According to GGA-PBEsol, Al_Co (q = 0) in CoNi₂CuAl₄ (P4mm) (pure-element reservoirs, 32-atom supercell) has a defect formation energy of 1.89 eV. According to HSE, V_Pt (q = 0) (site 2 of 3) in Pt₅PdGe₂Si (Cm) (pure-element reservoirs, 27-atom supercell) (remark: doubtful: it includes the strain energy of another functional's geometry) has a defect formation energy of 1.34 eV. At the r²SCAN level, Cs_Ag (q = 0) in Cs₂LuAgCl₆ (Fm3̄m) (pure-element reservoirs, 40-atom supercell) shows a defect formation energy of -1.61 eV. At the HSE level, a neutral He interstitial in KAgZrF6 (P312) (27-atom cell, from the pure elements) shows a defect formation energy of 0.08 eV. At the r²SCAN level, Snᵢ (q = 0) in Ca₂SnSe₄ (Cmmm) (pure-element reservoirs, 28-atom supercell) shows a defect formation energy of -0.22 eV. At the r²SCAN level, a neutral Al-on-B antisite in AlB4N5 (I-4) (30-atom cell, from the pure elements) shows a defect formation energy of 1.06 eV. At the GGA-PBEsol level, V_O (q = 0) (next to 2 Fe) in TaFe₂Pb₃O₉ (P3̄m1) (pure-element reservoirs, 30-atom supercell) (remark: doubtful) shows a defect formation energy of 2.64 eV. According to GGA-PBEsol, V_S (q = 0) (site 2 of 3) in Pb₆S₅Te (C2/m) (pure-element reservoirs, 36-atom supercell) has a defect formation energy of 2.28 eV. According to GGA-PBEsol, a neutral S vacancy (next to 2 Ba and 4 Sr) in BaSr3S4 (Cmmm) (48-atom cell, from the pure elements) has a defect formation energy of 4.65 eV. At the r²SCAN level, a neutral W-on-Ti antisite (site 2 of 2) in Ti2TaW2N5 (P3m1) (40-atom cell, from the pure elements) shows a defect formation energy of 1.79 eV. At the r²SCAN+rVV10 level, V_Al (q = 0) (13-fold site) in YMn₂Al₅ (I4/mmm) (pure-element reservoirs, 32-atom supercell) (remark: doubtful: it includes the strain energy of another functional's geometry) shows a defect formation energy of 2.41 eV. At the HSE level, V_Pd (q = 0) (site 1 of 4) in PtPd₉Au₂ (P4/mmm) (pure-element reservoirs, 24-atom supercell) (remark: doubtful: it includes the strain energy of another functional's geometry) shows a defect formation energy of 1.00 eV. At the GGA-PBEsol level, V_Sc (q = 0) in ScSnO₂ (R3̄m) (pure-element reservoirs, 28-atom supercell) shows a defect formation energy of 8.31 eV. At the optB88-vdW level, Fᵢ (q = 0) in KNa₂P (Pmmn) (pure-element reservoirs, 32-atom supercell) (remark: doubtful: it includes the strain energy of another functional's geometry) shows a defect formation energy of -4.73 eV. According to HSE, V_Te (q = 0) (site 1 of 2) in La₆AsP₂Te₃ (P1̄) (pure-element reservoirs, 36-atom supercell) (remark: doubtful: it includes the strain energy of another functional's geometry) has a defect formation energy of 4.24 eV. At the MACE-MPA-0 (machine-learned potential) level, V_Pd (q = 0) (4-fold site) in Pd₂P (P31m) (phosphorus-rich, 27 atoms/cell) shows a defect formation energy of 0.11 eV.